Calculated properties

r2SCAN+rVV10 gives amorphous Ge₀.₅S₀.₃Se₀.₂ (remark: a learned potential made the glass) a material density of 4.157 g/cc, an elastic modulus of 36.7 GPa, a mean coordination number (MCN) of 2.97, a mean bond length of 2.412 angstrom and an E_form of -0.144 eV per atom.
r2SCAN+rVV10 predicts that amorphous Si₀.₅La₀.₃₁Mg₀.₁₉O₁.₆₅₅ (remark: a learned potential made the glass) has a material density of 4.033 g/cc, an elastic modulus of 74.8 GPa, a mean number of nearest neighbours around a cation of 5.10, a mean bond length of 2.077 angstrom and an E_form of -3.27 eV per atom.
r2SCAN with HSE06's shift gives amorphous Si₀.₅Ca₀.₄P₀.₁O₁.₆₅ (remark: a learned potential made the glass) a calculated band gap energy by the Tauc method of 6.62 eV and a real part of the refractive index at 633 nm of 1.606.
r²SCAN predicts that amorphous La₀.₅Hf₀.₃₄Zr₀.₁₆O₁.₇₅ (remark: a learned potential made the glass) has a static dielectric constant of 23.8.
r²SCAN predicts that amorphous Al50Nb50 oxide (remark: a learned potential made the glass) has a static dielectric constant of 13.3.
r2SCAN+rVV10 gives amorphous Ge16Se54S30 (remark: a learned potential made the glass) a material density of 3.532 g/cc, an elastic modulus of 11.4 GPa, a mean coordination number (MCN) of 2.32, a mean bond length of 2.296 angstrom and an E_form of -0.0668 eV per atom.
r2SCAN with HSE06's shift predicts that amorphous Ge39Se48Te13 (remark: a learned potential made the glass; this method failed a lab check: Tauc gap, between like materials) has a calculated band gap energy by the Tauc method of 1.03 eV.
r2SCAN with HSE06's shift gives amorphous Hf₀.₆₉Si₀.₃₁O₂ (remark: a learned potential made the glass) a calculated band gap energy by the Tauc method of 5.76 eV and a real part of the refractive index at 633 nm of 1.913.
r2SCAN with HSE06's shift gives amorphous Sn₀.₆₈Zn₀.₁₄Hf₀.₁₂Ge₀.₀₆O₁.₈₆ (remark: a learned potential made the glass) a real part of the refractive index at 633 nm of 2.055.
r2SCAN with HSE06's shift gives amorphous Si49H30N21 at 2.051 g/cm³ (remark: a learned potential made the glass; this method failed a lab check: refractive index) a real part of the refractive index at 633 nm of 2.689.
r2SCAN+rVV10 gives amorphous Si₀.₆₅Ba₀.₃₅OxNy (N/(N+O) = 0.33) (remark: a learned potential made the glass) a material density of 3.887 g/cc, an elastic modulus of 69.6 GPa, a mean number of nearest neighbours around a cation of 5.23, a mean bond length of 2.266 angstrom and an E_form of -2.47 eV per atom.
r2SCAN with HSE06's shift predicts that amorphous Ge₅₀Se₃₇Si₁₃ (remark: a learned potential made the glass; this method failed a lab check: Tauc gap, between like materials) has a calculated band gap energy by the Tauc method of 0.826 eV.
r2SCAN with HSE06's shift gives amorphous Si36Sb10Se40S14 (remark: a learned potential made the glass; this method failed a lab check: Tauc gap, between like materials) a calculated band gap energy by the Tauc method of 1.88 eV.
r²SCAN predicts that amorphous Zr₀.₆₃Hf₀.₃₇O₂ (remark: a learned potential made the glass) has a static dielectric constant of 22.1.
a learned potential predicts that amorphous La₀.₄₈Si₀.₄₇Ti₀.₀₅OxNy (N/(N+O) = 0.23) has a mass density ρm of 4.746 g/cc, a total atomic number density of 69.02 atoms/nm³ and a mean cation co-ordination number of 5.626.
r2SCAN+rVV10 gives amorphous Sn₀.₅₆Si₀.₂Mg₀.₁₉Ga₀.₀₅O₁.₇₈₅ (remark: a learned potential made the glass) a material density of 5.207 g/cc, an elastic modulus of 107 GPa, a mean number of nearest neighbours around a cation of 5.25, a mean bond length of 1.989 angstrom and an E_form of -2.17 eV per atom.
r2SCAN with HSE06's shift gives amorphous Hf₀.₈₆Zr₀.₁₄OxNy (N/(N+O) = 0.22) (remark: a learned potential made the glass) a calculated band gap energy by the Tauc method of 3.82 eV and a real part of the refractive index at 633 nm of 2.301.
r²SCAN predicts that amorphous Zr₀.₅₆La₀.₂₇Hf₀.₁₂Si₀.₀₅O₁.₈₆₅ (remark: a learned potential made the glass) has a static dielectric constant of 22.2.
r2SCAN+rVV10 gives amorphous Zn₀.₅₁Sn₀.₄₉O₁.₄₉ (remark: a learned potential made the glass) a material density of 6.196 g/cc, an elastic modulus of 123 GPa, a mean number of nearest neighbours around a cation of 5.09, a mean bond length of 2.039 angstrom and an E_form of -1.69 eV per atom.
r²SCAN predicts that amorphous Zr₀.₅₇Sc₀.₃₅Sr₀.₀₈O₁.₇₄₅ (remark: a learned potential made the glass) has a static dielectric constant of 21.6.
r2SCAN with HSE06's shift predicts that amorphous Ti₀.₂₁Ge₀.₀₆La₀.₀₅Te₀.₆₈O₁.₉₇₅ (remark: a learned potential made the glass) has a calculated band gap energy by the Tauc method of 3.53 eV and a real part of the refractive index at 633 nm of 2.164.
r2SCAN with HSE06's shift predicts that amorphous As₄₁Ge₁₈Te₄₁ (remark: a learned potential made the glass) has a real part of the refractive index at 1550 nm of 4.250.
r2SCAN with HSE06's shift predicts that amorphous Ga20In20Te60 (remark: a learned potential made the glass) has a real part of the refractive index at 1550 nm of 3.767.
r²SCAN predicts that amorphous Si₀.₉₄Al₀.₀₆OxNy (N/(N+O) = 0.09) (remark: a learned potential made the glass) has an E_form of -2.703 eV per atom.